| formula | space group | case | method | remark | result |
|---|---|---|---|---|---|
| W2SSe3 | Pmm2 | neutral tungsten-site vacancy (site 3 of 4), 24-atom cell | M05-2X | doubtful: the moment doesn't fit the electron count, so bands are partly filled on this k-mesh | calculated E_gap (HOMO-LUMO) 0.000 eV; net spin magnetic moment per cell 1 Bohr magnetons; largest local magnetic moment (spin contribution) 0.340 Bohr magnetons |
| NbZr2HfN4 | R-3m | - | optB88-vdW | doubtful: it includes the strain energy of another functional's geometry | E_f -1.84 eV/atom |
| BiLi2CsBr6 | R-3 | titanium substitutional on bismuth, 1 in 4 | ωB97X | doubtful | calculated largest gap near EF 8.300 eV |
| TiPtSe3Te | P3m1 | Sb substituting for Pt, 1 in 4 | rVV10 | - | electronic DOS in a window of about ±0.4 eV centered on the Fermi energy 0.570 states/eV per atom |
| Pb2MgSe3 | P-3m1 | (10-10) face, 3.6 Å film | hybrid DFT (HSE06) | - | calculated E_gap 1.55 eV |
| PdAl | P213 | (110) surface, 3.4 Å film | DFT (r2SCAN) | - | average nearest-neighbor distance ⟨dNN⟩ 2.444 angstrom; slab thickness d between the centres of the outermost atoms 2.951 angstrom; shortest interatomic distance 2.409 angstrom |
| Ti2ScBa3O9 | P-3m1 | - | PBEsol+U | - | electronic DOS in a window of about ±0.4 eV centered on the Fermi energy 0.530 states/eV per atom; spin polarization ratio near the Fermi energy -20.13 %; largest local magnetic moment (spin contribution) 0.123 Bohr magnetons |
| HgGeS | P3m1 | (11-20) surface, 8.9 Å film | DFT-PBEsol | - | surface energy γ 0.23 J m⁻² |